A C atom (in C2H3O; bonded to O and C, and to O of the surface) of reacted acetic acid (split into C2H3O (on Ir and O) and OH (on Ir)) on Ir(111), with a quarter layer of O in fcc hollows (2×2) (coverage 0.98 per nm²) was studied in r2SCAN ΔSCF on r2SCAN+rVV10 geometries (remark: other products may be lower), where its binding energy Eb of the carbon 1s level with respect to the Fermi energy after calibration to one experimental line equals 287.06 eV.

The etch step *La + *OH + HBr(g) → *La-Br + H2O(g) (HBr turning OH into H2O) on hydroxylated hexagonal La2O3(0001), with 10.0 OH per nm² (1.20 nm² cell) was studied in RPBE//r2SCAN+rVV10 (remark: not checked against measurements; the surface has many forms, and lower ones may exist; the surface is metastable, as it has a lower form), where its ΔEr from isolated reactants to desorbed products equals -1.08 eV, its energy of the separated products relative to the separated reactants, at the most favourable site found equals -1.07 eV and its ΔE_rxn (separated reactants → adsorbed products, before desorption) equals -1.11 eV.

the asymmetric 71° grain boundary (1 0 1)/(-4 3 -5) in D022 Al3Ti was studied in PBEsol + Landauer transport (remark: the same calculation in r2SCAN missed its lab check on pure metals' clean boundaries), where its RA equals 2.70 fΩ m², its average reflection probability R for electrons incident from the (1 0 1) grain equals 59.8 %, its average reflection probability R for electrons incident from the (-4 3 -5) grain equals 57.4 % and its Landauer–Büttiker conductance per unit area equals 0.2173 ×10¹⁵ S/m².

A Rh(Si) center in β-silicon nitride (M_tot = 2 μ_B at q = -1, M_tot = 3 μ_B at q = -2) was studied in r2SCAN (remark: such barriers missed their lab check, and real ones can be far lower), where its ΔEb for electron capture, q = -1 (classical, from potential energy curves along the configuration coordinate) equals 0.58 eV, its Marcus activation energy for electron capture by the defect in charge state -1 equals 0.63 eV and its Marcus barrier for hole capture in charge state -2 equals 1.39 eV.

Within CCSD(T)//ωB97X-D3(BJ), the gas-phase silylation SiH2Cl2 + SiH2Cl2 → SiHCl2SiHCl2 + H2 (remark: not checked against measurements) is found to have an activation enthalpy at 298 K relative to the separated reactants on the singlet surface of 288.3 kJ mol⁻¹.

Within r2SCAN+rVV10, the band of the antisymmetric Si-Cl stretch of Cl bonded to Si (one mode per cell) at the reacting site after the step SiH2Cl2(g) → SiHCl2* + H* (at the two atoms of one dimer (bare Si and bare Si)) on clean Si0.75Ge0.25(001)-2×1 (cell covering 2.4 square nanometres) (remark: not checked against measurements; this method's intensities are noisy on Si and Ge, and weak ones by twofold or more; the product may have lower forms) is found to have an infrared band strength per cell for out-of-plane polarisation of 0.4 km/mol.

Al vacancy in AuAl (P21/m) (cell with β = 92°) was studied in r2SCAN (remark: this method missed its lab check on diffusion in compounds), where its effective defect formation energy in the stoichiometric compound at 300 °C equals 0.79 eV.

Within scalar-relativistic ωB97M-V, a free pair of neutral nickel atoms (lowest electronic state found, head-on collision, vs. center-of-mass energy) (remark: not checked against measurements) is found to have a minimum approach distance at an energy of 1 eV of 1.681 Å, a minimum approach distance at an energy of 3 eV of 1.567 Å, a minimum approach distance at an energy of 10 eV of 1.386 Å, a minimum approach distance at an energy of 30 eV of 1.181 Å, a minimum approach distance at an energy of 100 eV of 0.947 Å and a minimum approach distance at an energy of 300 eV of 0.732 Å.